{"compound": "CoSi2 (cobalt disilicide)", "space_group": "#225", "system": "cleavage along a (111) plane doped with Se at Si sites, CaF2-type structure, Se areal density 2.05 nm⁻² or 1 per 4 in-plane primitive cells, neutral supercell, cut between layers spaced 1.53 Å, Si outermost on both faces", "method": "RPBE on rescaled r2SCAN geometries", "remark": "not checked against measurements", "segregation energy per Se atom from the bulk to the relaxed fracture surface (negative for an embrittler) [eV]": -2.20, "relaxed (W_sep − W_sep,pure)/W_sep,pure [%]": -26.7, "Griffith work of fracture after relaxation (both fracture surfaces together) [J m⁻²]": 1.925}